Computed values

Within MACE-MPA-0 (machine-learned potential), Zn2AuAl in P4/mmm is found to have a formation energy of -0.07 eV/atom.

Within hybrid DFT (HSE06), Lu3CP in Cmcm is found to have a formation energy of -0.90 eV/atom.

Ge3PbC6 in R3m was studied in vdW-DF-cx (remark: doubtful: it includes the strain energy of another functional's geometry), where its formation energy equals 0.86 eV/atom.

Within DFT (r2SCAN), NbSn₃S₅Se₃ in Cm is found to have a formation energy of -0.57 eV/atom.